Calculated properties

vdW-DF-cx run on trigonal Se (space group P3_221), biaxial ε_∥ = -0.8%, (10-10) plane finished: calculated energy gap = 0.41 eV; vs lab value: unstrained Se (P3121): band gap = 1.8 eV (298 K)
DFT-PBE run on In2N6Sc3Y (space group Cm), under uniaxial strain of -1.5% in the [100] direction (remark: doubtful) finished: conduction-band effective mass = 0.37 m0